Compound  Functional  Remark  Dimerisation energy (per dimer, negative if bound) [eV]
gaseous AlF2(OCH3)  HSE06-D3(BJ)//r²SCAN+rVV10  only r2SCAN+rVV10 has a lab check's verdict  -3.12
gaseous InFI2  RPBE//r²SCAN+rVV10  only r2SCAN+rVV10 has a lab check's verdict  -1.27